Calculated properties

| crystal | symmetry | system | theory | remark | result |
|---|---|---|---|---|---|
| Zr<sub>4</sub>Co<sub>7</sub>Ge<sub>6</sub> | Im-3m | uniaxially strained by +3% along [001] | MACE-MPA-0 (machine-learned potential) | - | strain energy per atom 8.284 meV per atom; axial stress under uniaxial loading (tensile positive) 6.031 GPa |
| WSSe | Cm | uniaxially strained by +3% along [010], zero transverse strain | vdW-DF-cx | - | harmonic mean of the directional hole effective masses 0.714 m_e; strain energy per atom 11.38 meV per atom; axial stress under uniaxial loading (tensile positive) 6.066 GPa |
| tetragonal LaOBiS<sub>2</sub> | - | - | r2SCAN+D3(BJ) | - | formation enthalpy -2.03 eV atom⁻¹ |
| Cu3GeSe4 | - | sheet, on the lattice of Sn3GeSe4 | LDA | - | near-Fermi-level density of states (DOS, window half-width ≈ 0.2 eV) 0.516 states/eV per atom |
| MnP-type nickel germanide | - | -2.4% biaxial (100) strain at constant perpendicular cell length | PBEsol | - | nearest-neighbor distance averaged over all atoms 2.302 Å; minimum first-shell distance around Ge 2.302 Å; longest Ge–X distance (X = first-shell neighbor) 2.443 Å |
| ThTc2Si2 | I4/mmm | -1.6% biaxial strain in the (001) plane | PBEsol | - | lowest Γ-point phonon frequency excluding acoustic modes (imaginary reported as negative) 101.3 1/cm |
| Ba<sub>2</sub>TiSnO<sub>6</sub> | P4mm | biaxial ε<sub>∥</sub> = +1%, (001) plane | vdW-DF-cx | - | calculated E<sub>g</sub> 2.13 eV |
| Sr2CP2Cl2 | C2/m | -1% biaxial strain in the (001) plane | GLLB-SC | doubtful | CBM effective mass 3.55 m_e |